Computed values

Compound, Case, Functional, Remark, Reaction barrier with respect to the adsorbed reactant [eV], ΔE_TS (relative to the separated reactants) [eV], "Transition-state energy relative to the final state, E_TS − E_FS [eV]"
bare a-InGaZnO4, "etch step CH3F(g) → CH3 (on 1 O) + F (on 1 In and 1 Zn) (CH3F breaking its C-F bond), surface unit cell of 1.16 nm²", rev-vdW-DF2//r2SCAN+rVV10, not checked against measurements; one patch of a glass that a learned potential made, 1.61, 0.95, 1.37